When an isolated pair of neutral Cr and In atoms (lowest electronic state found, spin-unrestricted) is calculated with scalar-relativistic r2SCAN, the net number of unpaired spins (0.7 Å apart) is 1, the net number of unpaired spins (0.8 Å apart) is 1, the net number of unpaired spins (0.9 Å apart) is 1, the net number of unpaired spins (1 Å apart) is 3, the net number of unpaired spins (1.1 Å apart) is 3 and the net number of unpaired spins (1.2 Å apart) is 5.

When an isolated pair of neutral Sc and Lu atoms (lowest electronic state found, spin-unrestricted) is calculated with scalar-relativistic r2SCAN, the net number of unpaired spins (0.3 Å apart) is 2, the net number of unpaired spins (0.35 Å apart) is 2, the net number of unpaired spins (0.4 Å apart) is 2, the net number of unpaired spins (0.45 Å apart) is 2, the net number of unpaired spins (0.5 Å apart) is 2 and the net number of unpaired spins (0.6 Å apart) is 2.

We ran scalar-relativistic r2SCAN on an isolated Ta⁰–Pt⁰ atom pair (lowest-lying state found, unrestricted orbitals) and found that its net number of unpaired spins (1 Å apart) is 3, its net number of unpaired spins (1.1 Å apart) is 3, its net number of unpaired spins (1.2 Å apart) is 3, its net number of unpaired spins (1.3 Å apart) is 3 and its net number of unpaired spins (1.4 Å apart) is 3.

When an isolated Ga⁰–Au⁰ atom pair (lowest-lying state found, unrestricted orbitals) is calculated with scalar-relativistic r2SCAN, the net number of unpaired spins (0.8 Å apart) is 2, the net number of unpaired spins (0.9 Å apart) is 2, the net number of unpaired spins (1 Å apart) is 2, the net number of unpaired spins (1.1 Å apart) is 2, the net number of unpaired spins (1.2 Å apart) is 2 and the net number of unpaired spins (1.3 Å apart) is 0.00.

We ran scalar-relativistic Hartree-Fock on an isolated Sr⁰–Hg⁰ atom pair (lowest-lying state found, unrestricted orbitals) (remark: unlike r2SCAN's) and found that its net number of unpaired spins (2.6 Å apart) is 2.

When an isolated pair of neutral Mo and Lu atoms (lowest electronic state found, spin-unrestricted) is calculated with scalar-relativistic LDA (remark: unlike r2SCAN's), the net number of unpaired spins (0.35 Å apart) is 3.

When an isolated Te⁰–Lu⁰ atom pair (lowest-lying state found, unrestricted orbitals) is calculated with scalar-relativistic LDA (remark: unlike r2SCAN's), the net number of unpaired spins (1 Å apart) is 1 and the net number of unpaired spins (1.3 Å apart) is 1.

When an isolated Cs⁰–Au⁰ atom pair (lowest-lying state found, unrestricted orbitals) is calculated with scalar-relativistic MP2 (remark: unlike r2SCAN's), the net number of unpaired spins (0.5 Å apart) is 0.00.

We ran scalar-relativistic MP2 on an isolated Mg⁰–Mo⁰ atom pair (lowest-lying state found, unrestricted orbitals) (remark: less sure, as one determinant describes the pair poorly; unlike r2SCAN's) and found that its net number of unpaired spins (1.8 Å apart) is 6.

When an isolated Kr⁰–Te⁰ atom pair (lowest-lying state found, unrestricted orbitals) is calculated with scalar-relativistic LDA (remark: unlike r2SCAN's), the net number of unpaired spins (0.35 Å apart) is 2.

When an isolated Cl⁰–Y⁰ atom pair (lowest-lying state found, unrestricted orbitals) is calculated with scalar-relativistic r2SCAN (remark: spin-contaminated, so the true ground state's may differ), the net number of unpaired spins (1.1 Å apart) is 0.00.

When an isolated Ti⁰–Co⁰ atom pair (lowest-lying state found, unrestricted orbitals) is calculated with scalar-relativistic r2SCAN, the net number of unpaired spins (0.2 Å apart) is 5, the net number of unpaired spins (0.25 Å apart) is 1, the net number of unpaired spins (0.3 Å apart) is 1, the net number of unpaired spins (0.35 Å apart) is 1, the net number of unpaired spins (0.4 Å apart) is 1 and the net number of unpaired spins (0.45 Å apart) is 3.

We ran scalar-relativistic CCSD(T) on an isolated Ne⁰–Ca⁰ atom pair (lowest-lying state found, unrestricted orbitals) (remark: unlike r2SCAN's) and found that its net number of unpaired spins (0.8 Å apart) is 0.00.

When an isolated Rb⁰–Bi⁰ atom pair (lowest-lying state found, unrestricted orbitals) is calculated with scalar-relativistic r2SCAN, the net number of unpaired spins (0.35 Å apart) is 2, the net number of unpaired spins (0.45 Å apart) is 6, the net number of unpaired spins (0.5 Å apart) is 6, the net number of unpaired spins (0.6 Å apart) is 4, the net number of unpaired spins (0.7 Å apart) is 0.00 and the net number of unpaired spins (0.8 Å apart) is 0.00.

When an isolated pair of neutral Na and Lu atoms (lowest electronic state found, spin-unrestricted) is calculated with scalar-relativistic ωB97M-V (remark: unlike r2SCAN's), the net number of unpaired spins (2.8 Å apart) is 0.00 and the net number of unpaired spins (3 Å apart) is 0.00.

When an isolated pair of neutral P and S atoms (lowest electronic state found, spin-unrestricted) is calculated with scalar-relativistic PBE0 (remark: unlike r2SCAN's), the net number of unpaired spins (0.5 Å apart) is 1.

When an isolated Ar⁰–Hf⁰ atom pair (lowest-lying state found, unrestricted orbitals) is calculated with scalar-relativistic r2SCAN, the net number of unpaired spins (0.3 Å apart) is 2, the net number of unpaired spins (0.35 Å apart) is 2, the net number of unpaired spins (0.4 Å apart) is 2, the net number of unpaired spins (0.45 Å apart) is 0.00, the net number of unpaired spins (0.5 Å apart) is 0.00 and the net number of unpaired spins (0.6 Å apart) is 0.00.

When an isolated Sr⁰–Re⁰ atom pair (lowest-lying state found, unrestricted orbitals) is calculated with scalar-relativistic r2SCAN, the net number of unpaired spins (0.8 Å apart) is 1, the net number of unpaired spins (0.9 Å apart) is 1, the net number of unpaired spins (1 Å apart) is 1, the net number of unpaired spins (1.1 Å apart) is 1, the net number of unpaired spins (1.2 Å apart) is 1 and the net number of unpaired spins (1.3 Å apart) is 1.

When an isolated He⁰–La⁰ atom pair (lowest-lying state found, unrestricted orbitals) is calculated with scalar-relativistic ωB97M-V (remark: unlike r2SCAN's), the net number of unpaired spins (0.1 Å apart) is 3, the net number of unpaired spins (0.15 Å apart) is 1, the net number of unpaired spins (0.2 Å apart) is 1, the net number of unpaired spins (0.3 Å apart) is 1, the net number of unpaired spins (0.5 Å apart) is 1 and the net number of unpaired spins (0.6 Å apart) is 1.

We ran scalar-relativistic ωB97M-V on a homonuclear pair of neutral manganese atoms in isolation (lowest-lying state found, unrestricted orbitals) (remark: unlike r2SCAN's) and found that its net number of unpaired spins (2.2 Å apart) is 0.00.

We ran scalar-relativistic r2SCAN on an isolated N⁰–Co⁰ atom pair (lowest-lying state found, unrestricted orbitals) (remark: spin-contaminated, so the true ground state's may differ) and found that its net number of unpaired spins (0.45 Å apart) is 2.

When an isolated Zn⁰–Ir⁰ atom pair (lowest-lying state found, unrestricted orbitals) is calculated with scalar-relativistic PBE0 (remark: unlike r2SCAN's), the net number of unpaired spins (2 Å apart) is 1.

When an isolated Mg⁰–Al⁰ atom pair (lowest-lying state found, unrestricted orbitals) is calculated with scalar-relativistic LDA (remark: unlike r2SCAN's), the net number of unpaired spins (2 Å apart) is 1.

When an isolated K⁰–Re⁰ atom pair (lowest-lying state found, unrestricted orbitals) is calculated with scalar-relativistic LDA (remark: unlike r2SCAN's), the net number of unpaired spins (1.5 Å apart) is 2, the net number of unpaired spins (1.6 Å apart) is 2, the net number of unpaired spins (1.8 Å apart) is 2 and the net number of unpaired spins (2 Å apart) is 2.